Calculated properties

r²SCAN predicts that a F_{O} center in α-Ga2O3 has a distance from the F atom to its nearest neighbour, Ga (charge +1) of 2.03 Å and a displacement of the F atom from the lattice site (charge +1) of 0.12 Å.
r²SCAN gives a freestanding nanowire (growth direction [0001], diameter 1.24 nm) of Os (space group No. 194) (37 atoms per repeat, 300 K, current along the wire) (remark: not checked against measurements; magnetic here, unlike the bulk, perhaps spuriously; functionals differ widely on its moments; the k-mesh may miscount a channel) a ballistic conductance (Fermi level shifted by -0.2 eV) of 13.1 G₀, a ballistic conductance (Fermi level shifted by -0.1 eV) of 11.2 G₀, a ballistic conductance (Fermi level shifted by +0.1 eV) of 10.2 G₀ and a ballistic conductance (Fermi level shifted by +0.2 eV) of 11.2 G₀.
rev-vdW-DF2 gives atomic I adsorbed on Si-terminated hexagonal MoSi2(10-11) (remark: the surface itself rearranges) a shortest bond from adsorbate I to surface Si of 2.61 Å and a shortest bond from adsorbate I to surface Mo of 2.90 Å.
r²SCAN predicts that an H atom (of a hydroxyl; nearest O at 0.985 and 1.79 Å; its O has In at 2.09 Å (which has 5 O), In at 2.19 Å (6 O)) at interstitial H (charge +1; as a hydroxyl; nearest metals In at 2.5 Å, In at 2.7 Å, In at 2.7 Å, In at 2.9 Å and Ga at 2.9 Å) in amorphous indium gallium zinc oxide with an atomic ratio of In:Ga:Zn = 3:2:1 (remark: such values missed their lab check, which had only other elements; a learned potential made the glass) has a quadrupole coupling C_Q of ²H of 0.234 MHz and a field-gradient asymmetry η of 0.05.